Formula & Symmetry & Case & Theory & Remark & Result \\
\hline
monoclinic IGZO & #10 & gallium-site mercury ($\mathrm{Hg_{Ga}}$), cation-ordered structure, lowest-energy configuration for each charge state & HSE06 & not checked against measurements & relaxation volume (charge state -1, electron reservoir at the VBM) 12.8 Å³; V$_{rel}$ (q = -1, E$_{F}$ = CBM) 9.1 Å³; formation energy shift per percent of tensile biaxial (001) strain, q = -1, at E$_{F}$ = E$_{V}$ -149 meV/%; strain coefficient of the formation energy for uniaxial stress along [100], tension positive, charge state q = -1, E$_{F}$ = VBM -22 meV/% \\
a-Si$_{3}$N$_{4}$ slab carrying 4.3 F and 4.3 NH per nm² of surface & - & etch step (*N)2SiF2 + HCl(g) → (*N)SiClF2 + *NH (HCl breaking the Si-N back bond; once the site has reacted with 1 HF), Si center, neighbors before reaction F (1.58 Å), F (1.58 Å), N (1.72 Å) and N (1.74 Å), scission of the 1.72 Å bond, 1.16 nm² cell & r2SCAN+rVV10 & its edge-sharing tetrahedra may be unusually reactive; one patch of a glass that a learned potential made; one site of one small amorphous model; the surface is metastable, as it has a lower form & zero-point energy correction to the reaction energy relative to the separated reactants 0.15 eV \\